First-principles data

HSE06 predicts that ScGaAl6N8 [F-43m] (remark: doubtful: it includes the strain energy of another functional's geometry) has an energy relative to the composition-weighted average of GaAl3N4 and ScAl3N4 in their P-43m forms of 7.133 meV per atom.